Computed values

With r²SCAN on HSE06 geometries, we obtain for an O–Fe defect pair (O_N–Fe_Ga) in GaN (defect charge 0, total spin 2, approximate point group Cs) a spin population summed over all Fe atoms of 3.56 electrons, a spin population summed over all Ga atoms of 0.07 electrons, a spin population summed over all N atoms of 0.32 electrons and a spin population summed over all O atoms of 0.05 electrons.

With DFT-HSE06, we obtain for a Ge–Fe defect pair (Ge_Ga–Fe_Ga) in beta-Ga2O3 (charge 0, spin 2, on the Ga site with 4 O at a mean 1.84 Å and the Ga site with 6 O at a mean 2.00 Å, about C1 symmetry) a spin population summed over all Fe atoms of 3.70 electrons, a spin population summed over all Ga atoms of 0.02 electrons, a spin population summed over all Ge atoms of 0.00 electrons and a spin population summed over all O atoms of 0.28 electrons.